Calculations on tetragonal ZrTaC2 [P4/mmm, tetragonal] with DFT (PBE) yield a formation energy of -0.83 eV per atom.

Calculations on orthorhombic TiVSi2 [Pmmm, orthorhombic] with DFT (PBE) yield a formation energy of -0.41 eV per atom.